HSE06-D3//r²SCAN+rVV10 predicts that SiH4 adsorbed on α-cristobalite SiO2(101) with 2.4 OSiMe3 and 2.4 OH per nm² (coverage 0.61 per nm², intact) (remark: not checked against measurements; one of several forms of this termination) has a binding energy to the surface (negative if bound) of -0.35 eV.

ωB97M-V//r²SCAN+rVV10 gives SiMe3(NMe2) adsorbed on GaN(0001), with NH2 on three in four of the top Ga atoms and NH3 on the rest (non-dissociative adsorption, θ = 0.95 nm⁻²) (remark: not checked against measurements; the slab has an unscreened polarization field) a binding energy to the surface (negative if bound) of -0.67 eV.